{"formula": "restructured, hydroxylated tetragonal-phase SrTiO₃(001) slab, SrO-terminated, with OH bridging pairs of Sr and lattice OH, with 1.7 HCl per square nanometre adsorbed", "case": "in-plane supercell area: 1.21 nm2", "xc": "r2SCAN+rVV10", "remark": "a rebuilt layer, which a real surface needn't reach; from a provisional projection", "average H–O ICOHP of added H bonded to 1 O [eV]": -8.81, "average H–O ICOBI of added H atoms coordinated to 1 O": 0.69}
{"formula": "HBr-dosed m-WO₃(001), initially clean, at an uptake of 0.9 HBr nm⁻²", "case": "in-plane supercell area: 1.08 nm2", "xc": "r2SCAN+rVV10", "remark": "from a provisional projection", "average H–O ICOHP of added H bonded to 1 O [eV]": -8.06, "average H–O ICOBI of added H atoms coordinated to 1 O": 0.62}